orthorhombic Mo3Mn3Ir3Si2Ge (Imm2)
functional: MACE-MPA-0 (machine-learned potential)
average volume per atom: 13.7 Å³/atom

tetragonal Fe5SiAs (P4/mmm), -1% biaxial strain in the (001) plane
functional: PBEsol
average volume per atom: 11.9 Å³/atom